First-principles data

We ran r2SCAN+rVV10 on InGeSe (R3̄m) (temp. 300 K) and found that its median free path (heat carriers) is 94 nm, its median speed (heat carriers) is 1.8 km/s and its median lifetime (heat carriers) is 55 ps. When BaCaSn (Pnma) (temp. 300 K) is calculated with r²SCAN, the median free path (heat carriers) is 26 nm, the median speed (heat carriers) is 1.8 km/s and the median lifetime (heat carriers) is 15 ps. We ran r²SCAN on Cu₂ZnSnS₄ (copper zinc tin sulfide) (P4̄2c) (temp. 300 K) and found that its median free path (heat carriers) is 210 nm, its median speed (heat carriers) is 2.5 km/s and its median lifetime (heat carriers) is 66 ps. We ran r²SCAN on Gd4Ga2O9 (P21/c) (at 600 K) and found that its median free path (heat carriers) is 24 nm, its median speed (heat carriers) is 2.6 km/s and its median lifetime (heat carriers) is 8.2 ps.